Task: estimate the r2SCAN+rVV10 shifted to the HSE06 gap result for zinc telluride.
Answer: direct absorption at 589 nm 0.00 per μm and efficiency of an ideal solar cell 0.5 μm thick by direct absorption 14.7 %

Task: estimate the r²SCAN result for tetragonal AgMnY2C (P4/mmm).
Answer: shear modulus 58.5 GPa, Young's modulus 145 GPa, Poisson ratio 0.24, density 6.04 g/cm³, hydrostatic bulk modulus 92.3 GPa and universal anisotropy index 0.44

Q: What does r²SCAN give for ZrMo2Fe9 (R-3m)?
A: The states at the Fermi level per eV per atom of its element (Zr 4d) is 0.32, the states at the Fermi level per eV per atom of its element (Mo 4d) is 0.95 and the states at the Fermi level per eV per atom of its element (Fe 3d) is 0.38.

Task: estimate the r2SCAN+rVV10 result for CsTl2CdCl5 (I4/mcm).
Answer: field gradient Vzz (Cd) -3.84 ×10²¹ V/m² and field gradient's asymmetry (Cd) 0.00

Q: What does r2SCAN+rVV10 give for C6H16F2N4O2 (P1)?
A: The bulk over shear modulus is 3.46, the longitudinal sound speed is 4.57 km/s, the transverse sound speed is 2.09 km/s, the mean sound speed is 2.35 km/s, the Debye temperature is 354 K and the minimum lattice thermal conductivity is 1.2 W/(m K).

Task: estimate the r²SCAN result for orthorhombic CuCaSr (Cmcm).
Answer: mean Bader basin volume (Sr) 39.3 Å³, mean Bader basin volume (Ca) 29.1 Å³ and mean Bader basin volume (Cu) 33.3 Å³

Task: estimate the r²SCAN result for cubic CdNaCs2F6 (Fm-3m).
Answer: site moments (Cd) 0.19 μB and site moments (F) 0.14 μB

Q: What does r²SCAN give for monoclinic Pt3PdAg2S8 (P2/m)?
A: The bulk modulus is 88 GPa.

Q: What does r²SCAN give for hexagonal PdCaGe (P-6m2)?
A: The volume is 21 Å³ per atom.

Task: estimate the r2SCAN+U result for monoclinic Cu2CaRb3F9 (C2).
Answer: field gradient Vzz (Ca) -0.42 ×10²¹ V/m², field gradient's asymmetry (Ca) 0.88, quadrupole coupling size (Ca) 0.410 MHz, highest NQR line (Ca) 0.081 MHz, field gradient Vzz (Cu) -24.0 ×10²¹ V/m² and field gradient's asymmetry (Cu) 0.58

Task: estimate the r²SCAN result for orthorhombic ZrCdRbF7 (Cmcm).
Answer: energy above hull 2 meV/atom, cohesive energy 4.80 eV/atom and density 4.35 g/cm³

Q: What does r2SCAN+rVV10 shifted to the HSE06 gap give for monoclinic YbO2H2Cl (P21/m)?
A: The refractive index at long wavelengths is 1.78, the electronic permittivity is 3.16, the refractive index at 589 nm is 1.80, the birefringence at long wavelengths is 0.062, the birefringence at 589 nm is 0.067 and the Abbe number is 40.

Q: What does r2SCAN+rVV10 shifted to the HSE06 gap give for FrTl3Br8 (P-3m1)?
A: The computed onset above band gap is 0.15 eV, the onset of direct absorption at 10 per μm is 2.99 eV, the direct absorption at 589 nm is 0.00 per μm and the efficiency of an ideal solar cell 0.5 μm thick by direct absorption is 12.7 %.

Task: estimate the HSE result for YBiTeO6 (P-31c).
Answer: computed band gap 3.5 eV

Task: estimate the r²SCAN result for orthorhombic Ga9Zn2La3 (Immm).
Answer: resistivity times mean free path along worst axis 25.5 ×10⁻¹⁶ Ω m²

Q: What does r²SCAN give for SrY2Si2S8 (Cc)?
A: The electron density of states mass is 8.1 m_e, the effective density of conduction states at 300 K is 5.8e+20 per cm³, the distance to the next conduction band is 0.00 eV, the hole mass is 6.4 m_e, the hole density of states mass is 8.6 m_e and the effective density of valence states at 300 K is 6.4e+20 per cm³.

Task: estimate the r²SCAN result for hexagonal SnTi4C2S (P-6m2).
Answer: states at Fermi level with spin-orbit coupling 0.45 per eV per atom

Q: What does r²SCAN give for rhombohedral Sc8Ge3PS4 (R-3m) (remark: metallic, and in good metals electrons carry most of the heat)?
A: The bulk over shear modulus is 1.49, the longitudinal sound speed is 6.52 km/s, the transverse sound speed is 3.88 km/s, the mean sound speed is 4.29 km/s, the Debye temperature is 477 K and the minimum lattice thermal conductivity is 1.1 W/(m K).

Task: estimate the r²SCAN result for orthorhombic PuCuNaS3 (Cmcm).
Answer: electrons per atom (filled shells, Cu 3d) 9.6, band centre from the valence band top (filled shells, Cu 3d) -2.32 eV, electrons per atom (filled shells, Pu 6d) 2.5, electrons per atom (filled shells, Pu 5f) 5.1, band centre from the valence band top (filled shells, Pu 5f) -1.49 eV and electrons per atom (filled shells, S 3p) 4.6

Q: What does r2SCAN+U+rVV10 shifted to the HSE06 gap give for rhombohedral MnAg2SrCl6 (R-3)?
A: The onset of direct absorption at 1 per μm is 5.23 eV, the computed onset above band gap is 0.72 eV, the onset of direct absorption at 10 per μm is 6.24 eV, the direct absorption at 589 nm is 0.00 per μm and the efficiency of an ideal solar cell 0.5 μm thick by direct absorption is 0.0 %.

Q: What does HSE give for rhombohedral AgLaTeSe (R-3m)?
A: The computed band gap is 2.2 eV.

Q: What does r²SCAN give for cubic SnAgBa2 (Fm-3m)?
A: The volume is 36 Å³ per atom.

Task: estimate the r2SCAN+rVV10 result for LiBaSbS3 (Pbam).
Answer: energy above hull 0.0 meV/atom, cohesive energy 4.05 eV/atom, density 3.85 g/cm³ and formation energy with spin-orbit coupling -1.405 eV/atom

Q: What does r²SCAN give for Gd(SO4)Cl (P21/c)?
A: The hole mass (along b) is 0.99 m_e, the hole mass (at 5° from a) is 5.9 m_e and the hole mass (at 5° from the normal to the ab plane) is 14 m_e.

Task: estimate the r²SCAN result for orthorhombic Zn5Ir2La (Immm).
Answer: absorption of a small sphere in water (400 to 700 nm) 21 μm²/μm³ and absorption of a small sphere in water (700 to 1350 nm) 3.9 μm²/μm³

Q: What does r²SCAN give for triclinic WVTi3 (P-1)?
A: The field gradient Vzz (V) is 2.78 ×10²¹ V/m², the field gradient's asymmetry (V) is 0.52, the quadrupole coupling size (V) is 3.49 MHz, the highest NQR line (V) is 0.728 MHz, the field gradient Vzz (W) is -15.5 ×10²¹ V/m² and the field gradient's asymmetry (W) is 0.27.

Task: estimate the r2SCAN+rVV10 result for orthorhombic Pd2Ba3As3 (Cmcm).
Answer: interband ε2 (0.5 eV) 12, interband ε2 (0.75 eV) 4.8, interband ε2 (1 eV) 5.7, interband ε2 (1.25 eV) 6.3, interband ε2 (1.5 eV) 11 and interband ε2 (2 eV) 10

Task: estimate the r²SCAN result for Cu2PdSe3 (C2/m).
Answer: permittivity at 633 nm (ε1) -5.0 and permittivity at 633 nm (ε2) 10

Task: estimate the r²SCAN result for monoclinic Ir2RhLa4 (C2/m).
Answer: states at Fermi level with spin-orbit coupling 0.59 per eV per atom and cohesive energy with spin-orbit coupling 5.50 eV/atom

Q: What does r²SCAN give for monoclinic Cu3Pd4V2 (C2/m)?
A: The magnetic moment is 0.0 μB per atom.

Task: estimate the r²SCAN result for orthorhombic Pt3Pd4Mg3P2 (Cmmm).
Answer: formation energy -0.7 eV per atom

Q: What does r2SCAN+rVV10 give for tetragonal SnAl2Se4 (I4/m)?
A: The field gradient Vzz (Al) is -0.64 ×10²¹ V/m², the field gradient's asymmetry (Al) is 0.00, the quadrupole coupling size (Al) is 2.27 MHz, the highest NQR line (Al) is 0.681 MHz, the field gradient Vzz (Sn) is 30.9 ×10²¹ V/m² and the field gradient's asymmetry (Sn) is 0.00.